Compound; Case; Method; Remark; 0 K thermochemical limit for the reaction [eV]
the gas-phase dissociative ionization e⁻ + SO2F2 → SO2F⁺ + F + 2 e⁻; -; ωB97M-V//ωB97X-D3(BJ); not checked against measurements; 15.15
gas-phase dissociative electron attachment e⁻ + TaCl4(NHtBu) → TaCl3(NHtBu) + Cl⁻; -; PBE0-D3(BJ)//ωB97X-D3(BJ); not checked against measurements; 0.21
dissociative attachment process e + WHF₅ → H⁻ + WF₅ in the gas phase; -; r2SCAN-D4//ωB97X-D3(BJ); not checked against measurements; 1.56
gas-phase dissociative ionization e⁻ + Si(OH)(OtBu)2 → Si(OH)(OtBu) + OtBu⁺ (rearranged) + 2 e⁻; -; B2GP-PLYP-D3(BJ)//ωB97X-D3(BJ); not checked against measurements; 8.82
gas-phase dissociative electron attachment e⁻ + c-C4HF7 → C4HF6 (SMILES F[C]1C(F)C(F)(F)C1(F)F) + F⁻; parent molecule: heptafluorocyclobutane; PBE0-D3(BJ)//ωB97X-D3(BJ); not checked against measurements; 1.51
electron-impact fragmentation of Se(SiH₃)Cl gas into the anion SeCl⁻ and the cation SiH₃⁺; -; ωB97M-V//ωB97X-D3(BJ); not checked against measurements; 8.58
SH⁺ + Ti(SH)₂ + 2e⁻ fragmentation channel of gas-phase Ti(SH)₃ under electron impact; -; PBE0-D3(BJ)//ωB97X-D3(BJ); not checked against measurements; 13.72
the gas-phase ion-pair formation e⁻ + CHF2CH2 → CHF2⁺ + CH2⁻ + e⁻; parent molecule: 2,2-difluoroethyl radical; ωB97M-V//ωB97X-D3(BJ); not checked against measurements; 12.35
the gas-phase dissociative ionization e⁻ + MnBr(CO)2 → MnBr(CO)⁺ + CO + 2 e⁻; -; PBE0-D3(BJ)//ωB97X-D3(BJ); not checked against measurements; 7.98
the gas-phase ion-pair formation e⁻ + Co(CO)(NO)(CNMe) → Co(CO)(CNMe)⁺ + NO⁻ + e⁻; CNMe: methyl isocyanide; B2GP-PLYP-D3(BJ)//ωB97X-D3(BJ); not checked against measurements; 7.17
gas-phase electron-impact dissociative ionization e + Al(SH)₂ → Al(SH)⁺ + SH + 2e; -; ωB97M-V//ωB97X-D3(BJ); not checked against measurements; 10.69
the gas-phase dissociative ionization e⁻ + SeH(NCO) → SeH⁺ + NCO + 2 e⁻; -; r2SCAN-D4//ωB97X-D3(BJ); not checked against measurements; 12.22